First-principles data

formula, symmetry, case, method, remark, result
In2Si2O7, Fd-3m, "H substituting for O (4-fold site), 1 in 28", LDA, doubtful: it includes the strain energy of another functional's geometry, substitution energy 5.58 eV
TaCrAlC, P-6m2, "(11-20) surface, 6.0 Å film", r²SCAN, -, surface energy 2.60 J/m2
Pt5Cu, P4/mmm, "neutral C interstitial, 24-atom cell", vdW-DF2, -, density of states within about 0.4 eV of the Fermi level 1.136 states/eV per atom
Na2AgTlF6, R3, "neutral Tl interstitial (Tl_i), 30 atoms per supercell", r²SCAN+D3(BJ)-ATM, doubtful, net spin moment of the cell 0.125 μB; largest spin moment on one atom 0.036 μB
Cu6ZnCdSn4O12, I4mm, -, r²SCAN+rVV10, -, formation energy -0.93 eV/atom
Mn2HfWO8, Cmmm, "N-on-O substitution (NO) (next to 2 Mn and 1 W), on 1 of 16 sublattice sites", PBEsol+U, not the ground state, net spin moment of the cell 15 μB; largest spin moment on one atom 3.737 μB
YMnGeO5, P-1, "Sb-on-Ge substitution (SbGe), on 1 of 4 sublattice sites", GGA-PBEsol, doubtful: two programs disagree under PBEsol, substitution energy 2.64 eV
Ba2MgF6(100) surface, I4/mmm, t_film = 6.0 Å, GGA-PBEsol, -, ionization potential 7.68 eV
HfZr2NbN4, P2/m, "Cl substituting for N (next to 2 Hf, 1 Nb and 3 Zr), 1 in 16", HSE12s, -, density of states within about 0.4 eV of the Fermi level 0.255 states/eV per atom
Mg5MnPt6, Immm, -, HSE, doubtful: it includes the strain energy of another functional's geometry, formation energy -0.96 eV/atom
BiBr3, P21/c, "sheet, 2 layers", PBE0@PBE, -, electron affinity 3.66 eV
Li2In2SiS6, Cc, "neutral Li on the Si site (LiSi), 44 atoms per supercell", DD-RSH-CAM, -, calculated gap between filled and empty levels 2.002 eV; net spin moment of the cell 1 μB; largest spin moment on one atom 0.271 μB